{"formula": "monoclinic HfO2", "sg": "P21/c", "case": "Al on Hf's site next to In on Hf's site, charge -1, spin 1/2, about C1 symmetry, nucleus: Hf with 7 O at 2.03 to 2.29 Å, 2.13 Å from the atom with the most spin", "xc": "PBEsol on HSE06 geometries", "remark": "this charge is never the stable one", "local spin population from Voronoi analysis [electrons]": -0.010}
{"formula": "cubic diamond (C)", "case": "substitutional N dopant adjacent to a substitutional Be dopant, charge +1, spin 1, about C3v symmetry, nucleus: C with 4 C at 1.53 to 1.55 Å, 2.42 Å from the atom with the most spin, mean of 3 alike", "xc": "r2SCAN on HSE06 geometries", "local spin population from Voronoi analysis [electrons]": 0.029}
{"formula": "zinc-blende SiC", "case": "Si vacancy defect adjacent to substitutional N on the C site, 3C polytype, charge -1, spin 1, about C3v symmetry, nucleus: Si with 4 C at 1.87 to 1.89 Å, 4.64 Å from the atom with the most spin, mean of 3 alike", "xc": "PBEsol on HSE06 geometries", "local spin population from Voronoi analysis [electrons]": 0.004}
{"formula": "HfZrO4", "sg": "Pc", "case": "Au on Hf's site, polar orthorhombic phase, Hf and Zr in alternate (001) planes, charge 0, spin 1/2, about C1 symmetry, nucleus: Hf with 7 O at 2.05 to 2.25 Å, 4.56 Å from the atom with the most spin", "xc": "DD-PBE0 on HSE06 geometries", "local spin population from Voronoi analysis [electrons]": 0.000}
{"formula": "zinc-blende GaP", "case": "substitutional Sn on the P site, charge 0, spin 1/2, about C1 symmetry, nucleus: P with 4 Ga at 2.33 to 2.37 Å, 3.97 Å from the atom with the most spin", "xc": "HSE06", "local spin population from Voronoi analysis [electrons]": 0.034, "s-orbital spin population in the atom's PAW sphere [electrons]": 0.001, "p-projected spin magnetization within the atom's PAW sphere [electrons]": 0.018, "d-projected spin magnetization within the atom's PAW sphere [electrons]": 0.002}
{"formula": "beta-Ga2O3", "sg": "C2/m", "case": "Li in an interstitial position adjacent to substitutional C on the O site, charge 0, spin 1/2, on the O site with 4 Ga at a mean 2.01 Å, about C1 symmetry, nucleus: Ga with 3 O at 1.82 to 1.94 Å, 1 C at 1.92 Å and 1 Li at 2.33 Å, 1.92 Å from the atom with the most spin", "xc": "PBEsol on HSE06 geometries", "remark": "this charge is never the stable one", "local spin population from Voronoi analysis [electrons]": 0.008}
{"formula": "sapphire (Al2O3)", "case": "substitutional Mg on the Al site adjacent to substitutional Hf on the Al site, charge -1, spin 1/2, about C3 symmetry, nucleus: Hf with 6 O at 2.05 to 2.14 Å, part of the defect and with the most spin", "xc": "PBEsol on HSE06 geometries", "local spin population from Voronoi analysis [electrons]": 0.501}
{"formula": "wurtzite ZnO", "case": "substitutional Li on the Zn site adjacent to substitutional Cu on the Zn site, charge -1, spin 1/2, about Cs symmetry, nucleus: Cu with 4 O at 1.86 to 2.02 Å, part of the defect and with the most spin", "xc": "HSE06", "local spin population from Voronoi analysis [electrons]": 0.795, "s-orbital spin population in the atom's PAW sphere [electrons]": 0.008, "p-projected spin magnetization within the atom's PAW sphere [electrons]": 0.010, "d-projected spin magnetization within the atom's PAW sphere [electrons]": 0.759}